Crystal	Space group	Method	Result
BaPtY	P4/nmm	r2SCAN	magnetisation 0.018 T; spin polarisation at Fermi level -2 %
Ni$_3$Pd$_2$Pt$_3$	C2/m	r2SCAN	magnetisation 0.47 T; spin polarisation at Fermi level -49 %
YNbSn	P4/nmm	r2SCAN	magnetisation 0.10 T; spin polarisation at Fermi level 36 %
MoNb$_3$O$_{24}$P$_6$	R3	r²SCAN+U	magnetisation 0.072 T
CrMg$_2$S$_8$V$_3$	R$\bar{3}$m	r2SCAN	magnetisation 0.39 T
AlAuC$_2$Sc$_4$	P$\bar{6}$m2	r2SCAN	magnetisation 0.043 T; spin polarisation at Fermi level 52 %
Rb3Ac2UTe6	C2/m	r²SCAN+rVV10	magnetisation 0.070 T
PSr$_3$	R$\bar{3}$m	r²SCAN+rVV10	magnetisation 0.048 T; spin polarisation at Fermi level -24 %